CaAl2C2 [Pnma]
functional: r2SCAN meta-GGA
volume: 12.6 Å³/atom

LuTe2 [P-3m1]
functional: r2SCAN meta-GGA
root-mean-square Fermi velocity: 5.26 10⁵ m/s
plasma frequency along a: 4.29 eV
plasma frequency along b: 4.29 eV
plasma frequency along c: 3.48 eV

Be7SnTe8 [P3m1, No. 156]
functional: HSE06 hybrid DFT
computed least direct gap: 2.51 eV

As2Te2Se [R-3m, No. 166], temperature: 600, bands: hse06, carriers: holes, doping: 19
functional: phonons at Γ and the response to a field (r2SCAN+rVV10)
static permittivity, as AMSET was given it: 218.8
polar phonon's effective energy: 22 meV